DFT results

MACE-MPA-0 (machine-learned potential) predicts that the (001) surface of Rh6Zn5B [Immm] (6.1 Å film) has a surface energy σ of 1.47 J/m^2.

DFT-HSE06 gives the (11-20) CoNi2Cu surface [R-3m, #166] (d_slab = 6.2 Å) (remark: doubtful: it includes the strain energy of another functional's geometry) a surface energy σ of 1.39 J/m^2.

SOGGA gives the (100) Co4Ni5 surface [I4/mmm, #139] (d_slab = 14.7 Å) (remark: doubtful: it includes the strain energy of another functional's geometry) a surface energy σ of 2.94 J/m^2.

DFT-r2SCAN predicts that the (100) surface of KAg2SbSe4 [I-42m] (14.0 Å film) (remark: doubtful: the cells may differ in a second way, such as a distortion that only some of them made, so their differences needn't come from the stated change) has a surface energy σ of 0.15 J/m^2.

r2SCAN+rVV10 gives the (010) Pb2FeBiO6 surface [C2/m, #12] (d_slab = 5.7 Å) (remark: not the ground state; doubtful: it includes the strain energy of another functional's geometry) a surface energy σ of 0.61 J/m^2.

DFT-r2SCAN gives the (001) surface of Y2PtSi [P21/m] (21.9 Å film) a surface energy σ of 1.31 J/m^2.

DFT-r2SCAN predicts that the (11-20) VWTaC3 surface [P3m1, #156] (d_slab = 4.6 Å) has a surface energy σ of 3.10 J/m^2.

MS1 gives the (010) surface of Y2ScIn3Se6 [C2/m] (18.0 Å film) (remark: doubtful: it includes the strain energy of another functional's geometry) a surface energy σ of 0.58 J/m^2.

DFT-PBEsol predicts that the (010) surface of CaAgGe2 [P21/m] (6.4 Å film) has a surface energy σ of 0.80 J/m^2.

DFT-PBEsol predicts that the (110) anatase HfO2 surface (d_slab = 4.2 Å) has a surface energy σ of 2.02 J/m^2.

r2SCAN+SOC gives the (100) Tl2ZnF4 surface [I4/mmm, #139] (d_slab = 10.3 Å) a surface energy σ of 0.36 J/m^2.

DFT-HSE06 gives the (0001) Ta3W surface [R-3m, #166] (d_slab = 4.7 Å) (remark: doubtful: it includes the strain energy of another functional's geometry) a surface energy σ of 3.23 J/m^2.